When gaseous S(NEtMe)2 (name: bis(ethylmethylamido)sulfur) is calculated with B2GP-PLYP-D3(BJ)//ωB97X-D3(BJ) (remark: not checked against measurements), the vertical ionization energy is 8.04 eV and the IP_ad is 7.02 eV.
We ran ωB97M-V//ωB97X-D3(BJ) on gaseous Cu(nacnac)(C2H4) (name: (N,N'-dimethyl-2,4-pentanediiminato)(ethylene)copper) (remark: not checked against measurements) and found that its vertical ionization energy is 6.57 eV and its IP_ad is 6.43 eV.
We ran B2GP-PLYP-D3(BJ)//ωB97X-D3(BJ) on gaseous Zr(NMe2)3(OSiH3) (name: tris(dimethylamido)(siloxo)zirconium) (remark: not checked against measurements) and found that its vertical ionization energy is 7.92 eV and its IP_ad is 7.02 eV.